Formula  Symmetry  Method  Result
Nb4SnB4S  P-6m2  PBE  volumetric mass density 7.36 g/cm3; energy relative to competing phases 83 meV/atom; energy of cohesion 6.61 eV per atom; electronic density of states at the Fermi level N(E_F) 0.50 per eV per atom
Mg(BF4)Br  P42/ncm  r²SCAN  volumetric mass density 2.88 g/cm3; energy of cohesion 4.76 eV per atom
perovskite InCrO3  -  PBE  volumetric mass density 6.61 g/cm3; energy relative to competing phases 71 meV/atom; energy of cohesion 4.86 eV per atom
KSr2SbI2  P-3m1  r²SCAN  volumetric mass density 3.94 g/cm3; energy relative to competing phases 1 meV/atom; energy of cohesion 3.21 eV per atom